Simulation summary

crystal & symmetry & functional & remark & mixing energy relative to BaZn2Al5 and BaZn2Ga5 in the Immm structure [meV atom⁻¹] \\
\hline
BaZn2Al4Ga & Immm & HSE06 & doubtful: it includes the strain energy of another functional's geometry & 9.081 \\
BaZn2Al2Ga3 & Cm & r2SCAN+SOC & doubtful: it includes the strain energy of another functional's geometry & -4.814 \\